Formula  Symmetry  System  Method  Result
Ag1 S4 Sn1 Zr1  Imma  -  r2SCAN  mean Bader charge (Ag) 0.50 e; mean Bader charge (Zr) 2.15 e; mean Bader charge (Sn) 1.45 e; mean Bader charge (S) -1.02 e
Cr1 Fe1 Ta2  Cmcm  -  r2SCAN  states at the Fermi level per eV per atom of its element (Ta 5d) 0.72; states at the Fermi level per eV per atom of its element (Cr 3d) 0.76; states at the Fermi level per eV per atom of its element (Fe 3d) 0.92
Ru2 Sc3  I4/mmm  -  r2SCAN  electrons per atom (filled shells, Sc 3d) 1.8; band centre from the Fermi level (filled shells, Sc 3d) -1.78 eV; electrons per atom (filled shells, Ru 4d) 7.6; band centre from the Fermi level (filled shells, Ru 4d) -1.96 eV
Au3 Mo1 Zr4  P4/mmm  -  r2SCAN  volume 19.6 Å³ per atom
Au1 Pt2 Y3  Cmmm  -  r2SCAN  mean Bader charge (Y) 1.75 e; mean Bader charge (Pt) -1.85 e; mean Bader charge (Au) -1.55 e
In1 Pd8 Te2  C2/m  -  r2SCAN  elastic constant (C46) -5.9 GPa
As3 Ge1 Ni4 Sr2  P-4m2  -  r2SCAN  mean Bader charge (Sr) 1.37 e; mean Bader charge (Ni) -0.14 e; mean Bader charge (Ge) -0.13 e; mean Bader charge (As) -0.68 e
Pd2 Rh1 V2  I4/mmm  -  r2SCAN  resistivity times mean free path along worst axis 37.1 ×10⁻¹⁶ Ω m²
C₁₁H₉BrN₂O₂  P-1  -  r2SCAN+rVV10  distance to the next valence band 0.00 eV
Cs1 Ge1 Lu1 S3  P2₁/m  -  r2SCAN+rVV10  formation energy -1.54 eV per atom
Ga1 Ge1 Na1 O4  I-4  -  r2SCAN  volume 14.2 Å³ per atom
double perovskite Ca₂FeMoO₆  -  -  r2SCAN+U  elastic constant (C44) 86.8 GPa; elastic constant (C55) 67.4 GPa; elastic constant (C66) 58.2 GPa; elastic constant (C15) 15.7 GPa; elastic constant (C25) 0.7 GPa; elastic constant (C35) 4.4 GPa
Ba5BiI5  C2/m  -  r2SCAN+rVV10  mean Bader basin volume (Ba) 31.4 Å³; mean Bader basin volume (Bi) 61.7 Å³; mean Bader basin volume (I) 55.9 Å³
Ca3Ni6GaB2  R-3m  -  r2SCAN  unscreened plasma energy of free electrons 3.37 eV; least unscreened plasma energy over polarisations 2.72 eV; lowest plasmon 10.96 eV; plasmonic quality −ε1/ε2 at 633 nm 0.38; sunlight absorbed by an opaque piece 41 %; daylight through a 10 nm film 36 %
K3Na2AgF9  C2/m  -  r2SCAN  mean Bader charge (K) 0.90 e; mean Bader charge (Na) 0.89 e; mean Bader charge (Ag) 1.73 e; mean Bader charge (F) -0.69 e
CsCu2TaSe4  Ama2  -  r2SCAN+rVV10  field gradient Vzz (Cs) -1.97 ×10²¹ V/m²; field gradient's asymmetry (Cs) 0.75; quadrupole coupling size (Cs) 0.163 MHz; highest NQR line (Cs) 0.033 MHz; field gradient Vzz (Ta) -5.64 ×10²¹ V/m²; field gradient's asymmetry (Ta) 0.05
Ga4 Pd1 Pt1  P4/mmm  -  r2SCAN  states at the Fermi level per eV per atom of its element (Pd 4d) 0.18; states at the Fermi level per eV per atom of its element (Pt 5d) 0.23; states at the Fermi level per eV per atom of its element (Ga 4s) 0.073; states at the Fermi level per eV per atom of its element (Ga 4p) 0.32
Mg3Pt12Sb  P4/mmm  121Sb Mössbauer spectrum  r2SCAN  isomer shift against InSb (Sb) -0.04 mm/s; quadrupole coupling (Sb) -2.68 mm/s; field gradient Vzz (Sb) 6.11 ×10²¹ V/m²; field gradient's asymmetry (Sb) 0.00
Ni1 Se2 Te1 Y4  P2/m  -  r2SCAN+rVV10  absorption of a small sphere in water (400 to 700 nm) 16 μm²/μm³; absorption of a small sphere in water (700 to 1350 nm) 13 μm²/μm³
Li8CeO6  R-3  -  r2SCAN  r2SCAN gap without the coupling 2.84 eV
Pt1 Si1 Y2  P2₁/m  -  r2SCAN  nearest neighbours (Pt–Si) 2.67 Å; nearest neighbours (Y–Pt) 2.92 Å
Ni2Rh4Pt3  C2/m  -  HSE06  calculated band gap 0.00 eV
Cu₃(CO₃)₂(OH)₂  P2₁/c  -  r2SCAN+U  largest spin moment within a sphere 0.72 μB; mean spin splitting in the top 1 eV of filled states 0.028 eV; mean spin splitting in the bottom 1 eV of empty states 0.021 eV; best other order less best altermagnet 0.0 meV per magnetic atom
Ag1 S6 Ti3  P-31c  -  r2SCAN  resistivity times mean free path along worst axis 126 ×10⁻¹⁶ Ω m²